Simulation summary

At the HSE06-D3(BJ)//r2SCAN+rVV10 level, the reaction ZrBr* + 3 F* → Zr vacancy + ZrF3Br(g) at a top Zr atom (originally bonded to 6 F) on beta-ZrF4 (100) (A = 1.54 nm² per surface cell) (remark: not checked against measurements) shows a desorption energy of the etch product of 3.09 eV.
At the RPBE//r2SCAN+rVV10 level, the reaction Zr(THF)* + 4 F* → Zr vacancy + ZrF4(THF)(g) at a top Zr atom (originally bonded to already come out onto the surface, 6.4 Å from its site, and has 6 F) on m-ZrO2(-111) fluorinated to 18.0 F per nm² (1.33 nm² cell of a rebuilt version of the surface) (remark: not checked against measurements; includes a rearrangement of the surface; the surface has many rebuilt forms, and lower ones may exist; the surface is metastable, as it has a lower form) shows a desorption energy of the etch product of 0.46 eV.
At the HSE06-D3(BJ)//r2SCAN+rVV10 level, the reaction Hf(C2H5)2* + 2 F* → Hf vacancy + HfF2(C2H5)2(g) at a top Hf atom (originally bonded to 6 F) on amorphous form of HfF4 (A = 1.39 nm² per surface cell) (remark: not checked against measurements; one site of one small amorphous model) shows a desorption energy of the etch product of 2.91 eV.
According to RPBE//r2SCAN+rVV10, the reaction Al(OCH3)* + 2 F* → Al vacancy + AlF2(OCH3)(g) at a top Al atom (originally bonded to 3 O and 3 F) on fluorinated alpha-Al2O3(0001), 15.3 F/nm² (A = 1.37 nm² per surface cell) (remark: not checked against measurements) has a desorption energy of the etch product of 2.48 eV.
According to r2SCAN+rVV10, the reaction Pb(CH3)* + F* → Pb vacancy + PbF(CH3)(g) at a top Pb atom (originally bonded to 7 F) on beta-PbF2 (111) (A = 1.35 nm² per surface cell) (remark: not checked against measurements; the vacancy's form may be peculiar to r2SCAN+rVV10) has a desorption energy of the etch product of 2.15 eV.
At the ωB97M-V//r2SCAN+rVV10 level, the reaction LiCl* → Li vacancy + LiCl(g) at a top Li atom (originally bonded to 5 F) on LiF(100) (A = 1.18 nm² per surface cell) (remark: not checked against measurements) shows a desorption energy of the etch product of 3.44 eV.
At the HSE06-D3(BJ)//r2SCAN+rVV10 level, the reaction Ni(CH3)2* → Ni(CH3)2(g) at the added Ni atom (originally bonded to 4 Cl) on NiCl2(10-14) with an extra NiCl2 formula unit (A = 1.44 nm² per surface cell) (remark: not checked against measurements; another spin state is close in energy) shows a desorption energy of the etch product of 1.55 eV.
According to HSE06-D3(BJ)//r2SCAN+rVV10, the reaction Ga(OH)* + 2 F* → Ga vacancy + GaF2(OH)(g) at a top Ga atom (originally bonded to 3 F and 2 O) on fluorinated β-phase Ga2O3(010) with 11.6 F per square nanometre (A = 1.37 nm² per surface cell) (remark: not checked against measurements; the surface is metastable, as it has a lower form) has a desorption energy of the etch product of 4.64 eV.